Simulation summary

* copper nickel aluminum phosphide CuNi4AlP (P4/mmm), using the PdNi4AlP cell parameters: PBEsol+DMFT maximum PM-phase persistent d-shell moment 0.042 μ_B, maximum instantaneous local moment of a d shell 0.986 μ_B, quasiparticle mass renormalization 1.252
* LaLu5WO12 (P1): r²SCAN density ρ 9.121 g/cc, avg. NN distance r_NN 2.079 Å, unit cell dimension a 6.376 Å, cell parameter along the b axis 6.389 Å, c-axis lattice parameter 6.463 Å, average nearest-neighbor distance at the 7-coordinate La site 2.449 Å